DFT results

According to HSE06, ScSeTe in Cm has a calculated band gap of 0.5 eV.
At the PET-OMat-S (machine-learned potential) level, ScTiN in P-6m2 (remark: without LO-TO splitting) shows a highest optical phonon frequency at Γ of 610 cm-1.